- amorphous HfO2 surface with an OH density of 6.7 nm⁻², reaction O-[C3H9Si]* + Hf(NMe2)4 → O-Hf(NMe2)3* + [C3H9Si]NMe2 (Hf(NMe2)4 = tetrakis(dimethylamido)hafnium) at a full inhibitor layer of hexamethyldisilazane (bound by SiMe3(NHSiMe3) + H* → SiC3H9* + SiC3H11N; 2.5 per nm²), 1.19 nm² cell: r2SCAN+rVV10 (remark: an unconfirmed saddle; one patch of a glass that a learned potential made; other bonds change too) reacting Si-N distance at the transition state 2.38 Å, reacting Hf-O distance at the transition state 2.24 Å, reacting Si-O distance at the transition state 1.79 Å, reacting Hf-N distance at the transition state 2.10 Å
- a 2-atom Nb cluster on monolayer h-BN, lowest form found, unreacted with the surface: PBEsol (remark: the same calculation in r2SCAN+rVV10 missed its lab check) binding energy per atom against isolated adatoms (positive if bound) 2.27 eV, energy to detach one atom as an isolated adatom 4.54 eV, energy per atom relative to the bulk metal 4.32 eV
- the reaction Ti(C2H5)(CH3)Cl2* → Ti(CH3)Cl2* + C2H5* on Al-terminated Al3Ti(110): RPBE//rev-vdW-DF2 activation barrier from the adsorbed reactant 0.47 eV
- H-covered AlN(0001), neutral Ga atom on Al's site, H on three top atoms in four, 1.00 nm² cell: RPBE//r2SCAN+rVV10 (remark: r2SCAN+rVV10 missed its lab check) segregation energy from the fifth atomic layer to the top atomic layer (a covered site) (negative if favourable) -0.64 eV, segregation energy from the fifth atomic layer to the top atomic layer (a threefold site) (negative if favourable) -0.33 eV, segregation energy from the fifth atomic layer to the third atomic layer (negative if favourable) 0.00 eV
- gaseous Ni(CH3N(CH3)CHCH(CH3)O)(dmap), dmap: 1-dimethylamino-2-propoxide: PW6B95-D3(BJ)//ωB97X-V (remark: spin-contaminated) energy of the quartet relative to the doublet 42.8 kJ/mol
- H interstitial near the m-HfO2(001)/a-SiO2 interface, 3.4 Å into the amorphous SiO2 from interface 2, bonded to 1 O at charge +1, bonded to 1 Si at charge -1: HSE06 (remark: one site in one model; its depth differs with its charge) net spin moment (charge state +1) 0.00 μB, length of the H atom's shortest bond, to O (charge state +1) 0.977 Å, intrinsic atomic orbital (IAO) charge of the H atom (charge state +1) 0.40 e
- the reaction HN(CH3)2* → N(CH3)2* + H* on Mo(111): RPBE//rev-vdW-DF2 (remark: not checked against measurements) reaction energy (each species adsorbed separately) -0.26 eV
- ferroelectric TaLiO3, Mo(Ta) center: r2SCAN distance from the Mo atom to its nearest neighbour, O (charge 0) 1.82 Å, displacement of the Mo atom from the lattice site (charge 0) 0.04 Å, distance from the Mo atom to its nearest neighbour, O (charge -1) 1.95 Å, displacement of the Mo atom from the lattice site (charge -1) 0.05 Å, distance from the Mo atom to its nearest neighbour, O (charge -2) 2.05 Å, displacement of the Mo atom from the lattice site (charge -2) 0.08 Å